Simulation summary

Calculations on a nearest-neighbor $\mathrm{C_{O}}$–$\mathrm{Y_{Hf}}$ pair in HfZrO$_4$ (HZO) (space group Pc) (polar orthorhombic phase, Hf and Zr in alternate (001) planes, charge -1, on the O site with 2 Hf at 2.12 to 2.24 Å and 2 Zr at 2.15 to 2.26 Å, atom: C with 1 O at 1.58 Å, 1 Hf at 2.12 Å, 2 Zr at 2.12 to 2.32 Å and 1 Y at 2.45 Å, part of the defect) with r²SCAN yield a C Bader charge q (ground state) of -1.01 e.
Calculations on a C atom (in C10H10Ni; bonded to H, 2 C and Ni; one of 8 alike) of reacted NiCp2 (turned into C11H13Ni (with CH3 from the slab, on Si)) on α-cristobalite SiO$_2$ (101) with a trimethylsiloxy grafting density of 2.4 nm⁻² and a surface OH density of 2.4 nm⁻² (adsorbed at an areal density of 0.61/nm²) with r²SCAN ΔSCF on r²SCAN+rVV10 geometries (remark: its lab check passed, but had no case like this; one of several forms of this termination; other products may be lower) yield a binding energy E$_b$ of the carbon 1s level with respect to the vacuum level of the surface without adsorbates (calibrated to one measured line) of 288.88 eV.
With LAK on r²SCAN geometries, we obtain for an O atom (bonded to 1 In, 2 Ga and 1 Zn; 3.29 Å from the defect) at an O vacancy holding one H (charge +1; as H on metal; the missing O was bonded to 2 In, 1 Ga and 1 Zn; nearest metals In at 2.0 Å, In at 2.1 Å, Ga at 2.7 Å, Zn at 2.9 Å and Zn at 3.0 Å) in amorphous In-Ga-Zn oxide (In:Ga:Zn = 3:2:1) (remark: such values missed their lab check; a learned potential made the glass) an electric quadrupole coupling constant C_Q of the O-17 nucleus of 1.75 MHz.
Calculations on an ordered monolayer of the carboxylic acid C13H26O2 (R-COOH → RCOO* + ½ H2, R = dodecyl) on bare CoSi2(111), ending in a Si-Co-Si trilayer (3.28 × 10¹⁴ molecules/cm², 2 per cell) with BEEF-vdW on rev-vdW-DF2 geometries (remark: this kind of calculation missed its lab check; such changes were mostly too negative) yield a Φ$_{coated}$ − Φ$_{uncoated}$ of -2.23 eV.
Calculations on the elementary step Si$_3$H$_8$* → SiH$_3$SiHSiH$_3$* + H* on NbSi$_2$(10-12) (Si termination) with CH$_3$ pre-adsorbed at 7.8 per nm² (supercell area of 1.53 nm²) with harmonic transition-state theory on RPBE//rev-vdW-DF2 (remark: the surface itself rearranges; the layer rearranges into a higher form than its reference, and a lower one may exist; an adsorbed state may be short-lived; the barrier may be too high, as the path starts above the reactants' lowest state; may include a further rebuilding of the surface) yield a lg(k$_{rev}$/s⁻¹) at 300 °C, site-normalised, unit coverages of 5.8.
Calculations on an N atom (in C4H13N2Si; bonded to 2 C and Si) of the adsorbed product of the step SiH(NMe2)3 → SiH(NMe2)2* + NMe2* on clean wurtzite ZnO(10-10) (adsorbed at an areal density of 0.75/nm²) with PBEsol ΔSCF on r²SCAN+rVV10 geometries (remark: its lab check passed, but had no case like this; the product may have lower forms) yield a binding energy E$_b$ of the nitrogen 1s level with respect to the vacuum level of the surface without adsorbates (calibrated to one measured line) of 404.59 eV.
With r²SCAN, we obtain for an O atom (bonded to 3 In and 1 Zn; 3.43 Å from the defect) at an O vacancy (charge 0; the missing O was bonded to 2 In and 2 Zn; nearest metals In at 1.6 Å, In at 1.9 Å, Zn at 2.3 Å, Zn at 2.7 Å and Zn at 2.9 Å) in amorphous phase of In-Ga-Zn-O with 5:1:6 cation stoichiometry (remark: not checked against measurements; a learned potential made the glass; with the core hole its sign may differ) an initial-state O 1s core-level binding energy shift relative to the O average in the defect-free film of -0.19 eV and a defect-induced initial-state shift in the O 1s binding energy of the same atom of -0.16 eV.
With GGA-PBEsol, we obtain for the Ru solute atom at the (111) surface of Ir (iridium) (space group Fm-3m) (Ru adsorbed against a close-packed step (type B, triangular microfacet), adatom spacing 8.1 Å along the step, unreconstructed vicinal (332) with 12.5 Å terraces) a height relative to the unrelaxed step edge of -0.12 Å, a lateral distance from the unrelaxed step edge (positive towards the lower terrace) of 2.12 Å and a minimum Ru-Ir distance of 2.50 Å.
With ωB97M-V//ωB97X-D3(BJ), we obtain for the metathesis reaction Nb(CH₃O)₅ + AlCl₃ → Nb(CH₃O)₄Cl + Al(CH₃O)Cl₂ in the gas phase (remark: not checked against measurements) a ΔH$_r$(T = 298 K) of -19.3 kJ/mol, a reaction free energy ΔG at 100 °C and 1 bar of -22.7 kJ/mol, a reaction free energy ΔG at 200 °C and 1 bar of -23.4 kJ/mol, a reaction free energy ΔG at 300 °C and 1 bar of -24.0 kJ/mol and a reaction free energy ΔG at 400 °C and 1 bar of -24.6 kJ/mol.
Calculations on Zr(NEtMe)4 adsorbed on Si0.5Ge0.5(100), with OH on each dimer's Si and H on its Ge, on alternate sides of the row (coverage 0.41 per nm², reacted: ZrC12H33N4 (with H from the surface, on O)) with RPBE-D3//r²SCAN+rVV10 (remark: not checked against measurements; one random arrangement of the alloy; other products may be lower) yield an energy of reactive adsorption from the gas phase, negative for exothermic adsorption of -2.15 eV.
With r²SCAN, we obtain for a nearest-neighbor $\mathrm{N_{O}}$–$\mathrm{P_{Si}}$ pair in zircon-type ZrSiO$_4$ (defect charge of -2) an O Bader charge (mean of 2 atoms, 1.9 Å from defect centre) of -1.44 e, an atoms-in-molecules (AIM) charge of one oxygen atom 2.3 Å from the defect's center of -1.19 e, an atoms-in-molecules (AIM) charge of one zirconium atom 2.7 Å from the defect's center of 2.70 e, an atoms-in-molecules (AIM) charge of one silicon atom 2.9 Å from the defect's center of 3.12 e, an atoms-in-molecules (AIM) charge of one zirconium atom 2.9 Å from the defect's center of 2.67 e and an O Bader charge (mean of 2 atoms, 3.1 Å from defect centre) of -1.46 e.
Calculations on the reaction Cu(acac)2(g) + 6 Al(CH3)2Cl(g) → CuAl(s) + 2 Al(acac)(CH3)2(g) + 3 Al(CH3)Cl2(g) + 5 CH3(g) (acac: acetylacetonate) with r²SCAN+rVV10//rev-vdW-DF2 (remark: this method missed its lab check, putting depositions too far uphill) yield a ZPE-uncorrected reaction energy (electronic energies only) of 2.93 eV, a Gibbs reaction energy at 200 °C, all gases at 1 bar each of 0.97 eV, a Gibbs reaction energy at 300 °C, all gases at 1 bar each of 0.65 eV and a Gibbs reaction energy at 400 °C, all gases at 1 bar each of 0.33 eV.